DFT results

formula & symmetry & system & method & result \\
\hline
alpha-Al$_2$O$_3$ & R$\bar{3}$c & hafnium–hafnium defect pair (HfAl–HfAl), charge -1, spin 1/2, about Ci symmetry & DD-PBE0 on HSE06 geometries & summed spin population Σρ(Al) 0.04 electrons; summed spin population Σρ(Hf) 0.63 electrons; summed spin population Σρ(O) 0.33 electrons \\
Al1 N1 & - & yttrium–nitrogen defect pair (Y$_{Al}$–N$_{i}$), charge 0, spin 1/2, about Cs symmetry & PBEsol on HSE06 geometries & summed spin population Σρ(Al) 0.07 electrons; summed spin population Σρ(N) 0.89 electrons; summed spin population Σρ(Y) 0.04 electrons \\